Calculated properties

Formula; Symmetry; System; Functional; Remark; Surface energy [J/m²]
CoPt2Ni; R-3m, #166; (11-20) face, 6.7 Å thick; DFT (PBEsol); -; 2.41
Sc5C; R-3m, #166; (11-20) face, 6.5 Å thick; r²SCAN+D3(BJ); doubtful: it includes the strain energy of another functional's geometry; 1.70